Simulation summary

formula, symmetry, case, method, remark, result
wurtzite-stannite Cu2CdSiS4, -, "Rh dopant on a Cd site, 1 of 4 replaced", DFT-r2SCAN, -, lattice parameter along the a axis 7.668 Å; b lattice parameter 6.329 Å; lattice constant c 6.182 Å; mean dopant-site bond length (CN = 4) 2.377 Å; atomic volume change ΔΩ/Ω_0 -1.886 %
MgCd2Zn4O7, "Cm, no. 8", "neutral Zn-on-Cd antisite (site 1 of 2), simulation box of 42 atoms", DFT-PBEsol, -, mean outward relaxation of the nearest neighbours around the defect -0.108 Å; max. displacement of host atoms 0.159 Å
In2Ga2Al3P7, R3m, "neutral P vacancy (site 4 of 7), 42-atom cell", DFT-PBEsol, doubtful, total magnetic moment per cell 0.333 μB; largest local magnetic moment (spin contribution) 0.030 μB
PtPdTe3S, -, "Ni dopant on a Pt site in a sheet, 1 of 4 replaced", DFT-HSE06, doubtful, work function φ 4.41 eV